Computed values

Q: What does DFT (r2SCAN) give for YCo4Sn in Cmmm, No. 65?
A: The magnetic moment per atom is 1.16 μB per atom.

Task: estimate the DFT (LDA) result for TiAu2Cu in P4mm.
Answer: magnetic moment per atom 0.08 μB per atom

Task: estimate the HLE17 result for Ba2CoZnO2Se2 in P3m1, No. 156 (same cell size and shape as Sr2CoZnO2Se2).
Answer: magnetic moment per atom 0.37 μB per atom

Q: What does DFT (r2SCAN) give for MoNiCuAl in F-43m?
A: The magnetic moment per atom is 0.39 μB per atom.